According to r²SCAN, of the electrons alone, at long wavelengths, Cs2OsWO8 (No. 121) has a n of 1.756 and a double refraction of 0.109.

According to r²SCAN, of the electrons alone, at long wavelengths, neodymium dititanate (No. 139) has a n of 2.248 and a double refraction of 0.011.